First-principles data

crystal	theory	d_min(C–Al), adsorbate C to surface Al [Å]	r(C–H) within the adsorbate [Å]
CH3* on Al-terminated NiAl(100)	rev-vdW-DF2	2.00	1.10